wurtzite GaN (space group P63mc), B on Ga's site next to interstitial F, charge 0, spin 1/2, about Cs symmetry, nucleus: Ga with 4 N at 1.92 to 1.95 Å, 1.92 Å from the atom with the most spin
functional: hybrid DFT (HSE06)
remark: the isotropic part lacks core polarization
⁶⁹Ga isotropic hyperfine coupling: -42.5 MHz
⁶⁹Ga anisotropic hyperfine parameter b (A∥ = a + 2b): 2.54 MHz